Compound & Space group & Case & Functional & Volume [Å3/atom] \\
\hline
TiTaNb5N7 (titanium tantalum niobium nitride) & I4mm & at 8 GPa & PET-MAD-S 1.6 (machine-learned potential) & 10.3 \\